{"formula": "m-HfO₂(-111) with surface hydroxyls present as bridging OH (2.3 nm⁻²) and terminal OH (2.3 nm⁻²)", "case": "reaction OH* + BuSH → SBu* + H2O (BuSH = butanethiol), 1.31 nm² supercell", "xc": "HSE06-D3(BJ)//r2SCAN+rVV10", "remark": "r2SCAN+rVV10 missed its lab check on barriers; a lower path may exist", "barrier height measured from the adsorbed state [eV]": 0.37, "energy of the transition state with respect to the separated reactants [eV]": -0.99}
{"formula": "bare (100) face of TiN", "case": "reaction [C6H5N]H* + InCp → [C6H5N]In* + CpH (InCp = (cyclopentadienyl)indium) at a full inhibitor layer of aniline (bound by aniline → C6H6N* + ½ H2; 4.5 per nm²), less one molecule per cell,, in-plane cell area 1.78 nm², pressure of the gas 10 Pa", "xc": "transition-state theory on optB88-vdW//r2SCAN+rVV10", "remark": "not checked against measurements; its electronic state is in doubt; with estimated vibrations", "log₁₀ of the net reaction rate per surface site (s⁻¹) at 150 °C, side reactions ignored": -10.0, "log₁₀ of the net reaction rate per surface site (s⁻¹) at 250 °C, side reactions ignored": -8.1, "log₁₀ of the net reaction rate per surface site (s⁻¹) at 350 °C, side reactions ignored": -6.7}